Calculated properties

The (10-10) surface of Pd5AgSn3 (P63/mcm) (13.7 Å film) was studied in GGA-PBEsol, where its work function Φ equals 4.7 eV.
Within HSE, a RuIr2NiAl4(110) slab (No. 99) (slab thickness = 4.2 Å) is found to have a work function Φ of 4.9 eV.
Within TM, an AuSn2Sb(11-20) slab (No. 166) (slab thickness = 6.3 Å) is found to have a work function Φ of 4.3 eV.
The (110) surface of Au5Cu3 (P4/mmm) (6.0 Å film) was studied in AM05, where its work function Φ equals 5.0 eV.
The (110) surface of MgYCu2 (Fm-3m) (9.3 Å film) was studied in r²SCAN, where its work function Φ equals 3.1 eV.
an YScRuAg(110) slab (No. 99) (slab thickness = 9.3 Å) was studied in r²SCAN, where its work function Φ equals 3.7 eV.
The (010) surface of BaIn4Sb2 (C2/m) (5.1 Å film) was studied in r²SCAN, where its work function Φ equals 3.8 eV.
an IrGeSe(100) slab (No. 4) (slab thickness = 11.2 Å) was studied in OFR2 (remark: doubtful), where its work function Φ equals 5.0 eV.
A slab model of the (100) surface of FeNi4 (~7 Å thick ({211} of the parent cubic lattice)) was studied in GGA-PBEsol, where its work function Φ equals 4.9 eV.
Within HSE, a Nb5Ge(010) slab (No. 65) (slab thickness = 13.5 Å) is found to have a work function Φ of 5.0 eV.
Within LDA, a slab model of the (10-10) surface of Zr3CoNi2Al3 (approximately 12 Å thick, indexed in the unit cell of the ordered structure) is found to have a work function Φ of 4.0 eV.
a SrAu2Al2(100) slab (No. 139) (slab thickness = 4.3 Å) was studied in rev-vdW-DF2, where its work function Φ equals 3.7 eV.
Within GGA-PBEsol, a NaCl-type plutonium antimonide(001) slab (slab thickness = 9.2 Å) is found to have a work function Φ of 4.0 eV.
The (110) surface of MnIrCoAl (F-43m) (10.3 Å film) was studied in MGGAC, where its work function Φ equals 4.8 eV.
Within GGA-PBEsol, a TiIn2(100) slab (No. 65) (slab thickness = 4.2 Å) is found to have a work function Φ of 4.0 eV.
Within LDA, a slab model of the (10-11) surface of iron monostannide (FeSn) (about 8 Å thick, with lead in place of the outermost tin) is found to have a work function Φ of 4.4 eV.